At the r2SCAN+rVV10 level, Mn4SeS3 in P4/mmm shows a density of 4.63 g/cm³, an energy above competing phases of 29 meV/atom and a cohesive energy of 4.25 eV/atom.
At the r2SCAN+rVV10 level, NaCuO₂ in C2/m shows a density of 4.43 g/cm³, an energy above competing phases of -87 meV/atom and a cohesive energy of 3.93 eV/atom.
At the r²SCAN level, Sr2GeC3H2 in R-3m shows a density of 3.63 g/cm³, an energy above competing phases of 51 meV/atom, a cohesive energy of 4.75 eV/atom and a states at Fermi level of 0.21 per eV per atom.
According to PBEsol, CaIn₂Te in P4/mmm has a density of 5.64 g/cm³ and a states at Fermi level of 0.22 per eV per atom.
According to r²SCAN, Ca₃Y₅As₄ in R-3m has a density of 3.84 g/cm³, an energy above competing phases of 43 meV/atom, a cohesive energy of 4.36 eV/atom and a states at Fermi level of 0.45 per eV per atom.
At the rev-vdW-DF2 level, SnTe in R3m shows a density of 6.31 g/cm³ and an energy above competing phases of -63 meV/atom. As measured, SnTe (Fm-3m) has a density of 6.5 g/cm³.
According to r²SCAN, CuAl in Pm-3m has a density of 5.82 g/cm³, an energy above competing phases of 69 meV/atom, a cohesive energy of 3.91 eV/atom and a states at Fermi level of 0.26 per eV per atom. In the lab, CuAl (η, C2/m) shows a density of 5.31 g/cm³.
At the PBEsol level, Li₅OBr₃ in Immm shows a density of 3.33 g/cm³.
According to r²SCAN, SrPdS₂ in P4/mbm has a density of 5.06 g/cm³ and an energy above competing phases of 101 meV/atom.
At the r2SCAN+rVV10 level, SnO in Pmn2₁ shows a density of 5.88 g/cm³, an energy above competing phases of 130 meV/atom and a cohesive energy of 4.49 eV/atom. As measured, SnO (P4/nmm) has a cohesive energy of 837.1 kJ/mol (enthalpy of atomisation at 298.15 K). As measured, SnO (tetragonal, P4/nmm) has a density of 6.446 g/cm³ (273 K).
At the r²SCAN level, PtAl in P6₃/mmc shows a density of 11.10 g/cm³, an energy above competing phases of 154 meV/atom, a cohesive energy of 5.59 eV/atom and a states at Fermi level of 0.22 per eV per atom. As measured, PtAl (P213) has a density of 12.8 g/cm³ (X-ray).
According to r2SCAN+rVV10, NaCuTe in P4/nmm has a density of 5.37 g/cm³, an energy above competing phases of 30 meV/atom and a cohesive energy of 3.16 eV/atom.